ZrVC in Cmmm by r2SCAN => mean atomic volume 13.9 Å3/atom
SiSe2 in No. 72, under 4 GPa by QSGW => calculated direct gap Eg,dir 3.405 eV